Computed values

A silicon-for-hafnium substitution next to a missing oxygen atom in monoclinic HfO2 (O site in a shell of 3 Hf, mean radius 2.08 Å, charge states +1 and 0 with net moments of 1 μB and 0 μB respectively, the +1 state being metastable) was studied in HSE06 hybrid DFT (remark: one charge is never the lowest (negative U)), where its (0/1+) defect level above the top of the valence band equals 3.37 eV and its (0/1+) defect level below the bottom of the conduction band equals 2.35 eV.
Cl on Te's site in Mg3CdTe4 [P-43m] (an ordered alloy) was studied in DD-RSH-CAM (remark: spin-orbit coupling matters here, and is left out; this method missed its lab check), where its (1−/1+) defect level above the top of the valence band equals 2.70 eV and its (1−/1+) defect level below the bottom of the conduction band equals 0.66 eV.
Within HSE06 hybrid DFT, interstitial iron in rhombohedral BaTiO3 (remark: a lower state may be missing; less sure for a partly filled d or f shell; the host's gap is unsure; this method missed its lab check) is found to have a (3+/4+) defect level above the top of the valence band of 0.54 eV, a (3+/4+) defect level below the bottom of the conduction band of 3.62 eV, a (2+/3+) defect level above the top of the valence band of 2.74 eV and a (2+/3+) defect level below the bottom of the conduction band of 1.42 eV.
Al on Zn's site next to a vacancy of S in zinc-blende ZnS [F-43m] (in its lowest form at each charge) was studied in DD-r2SCAN (remark: the pair may not be bound; not checked against measurements), where its (1+/3+) defect level above the top of the valence band equals 1.27 eV, its dε(+3/+1)/dP, referenced to the VBM equals -111 meV/GPa and its rate of change with pressure of E_C − E_T for the (+3/+1) level equals 172 meV/GPa.